Simulation summary

OFR2 gives Cd1 Hf1 Zn1 (I4mm, no. 107) a density of states within about 0.2 eV of the Fermi level of 0.529 states/eV per atom and a mean Fermi velocity of 5.449 10⁵ m/s. LAK predicts that LiAsSe2 (R3m) has an energy of formation of -0.43 eV/atom. r2SCAN predicts that Ba1 Bi1 H1 Mg1 (P4/nmm, no. 129) has a hole mass (harmonic mean over directions) of 0.299 m_e. HSE06 predicts that Na2CaHfTe4 (P2/m) (-2.4% biaxial strain in the (001) plane) has a longest distance from Te to its first shell of neighbours of 3.303 Å and a strain normal to the (001) plane of 1.802 %. r2SCAN+D3(BJ) gives In1 Na1 Se1 Te1 (R3m, no. 160) a calculated band gap of 0.81 eV. PBEsol gives Ga4P2AsSb (P3m1) (remark: doubtful) a lattice thermal conductivity along the c axis at 300 K of 13.44 W/(m K). SOGGA gives B1 Y2 (R-3m, no. 166) a volume of 23.8 Å³/atom. LDA gives Hf1 Pt1 Si1 (F-43m, no. 216) (+2% uniaxial strain along [001]) a calculated smallest direct gap of 2.034 eV. optB88-vdW gives Cs1 Cu2 S4 V1 (Ama2, no. 40) a hole mass (harmonic mean over directions) of 1.592 m_e. r2SCAN+rVV10 predicts that Bi1 In4 Ni1 (P4/mmm, no. 123) has a volume of 24.9 Å³/atom. OFR2 predicts that B1 Ga1 Ir1 Ni2 (P4/mmm, no. 123) has an energy of formation of -0.17 eV/atom. PET-OMAD-S (machine-learned potential) predicts that Al3 Cu2 Pd1 Sc1 Zr2 (Amm2, no. 38) has a bulk modulus of 114 GPa. N12 gives Al2 Mg1 Te4 (I-4, no. 82) a hole mass (harmonic mean over directions) of 0.401 m_e, a shear modulus (Hill average) of 15.76 GPa, a Young's modulus (Hill average) of 39.77 GPa, an elastic constant C11 of 40.97 GPa and an elastic constant C12 of 16.73 GPa. PBEsol gives Ni1 Si2 Zr2 (P4/mbm, no. 127) (remark: without LO-TO splitting) a top optical phonon of 435 cm-1. HISS+SOC gives SrCaPt2Mg (Imm2) (on the lattice of SrCaPt2Ga) a calculated band gap of 0.00 eV. LDA predicts that Ge3 Pb1 (R-3m, no. 166) has an energy of formation of 0.14 eV/atom.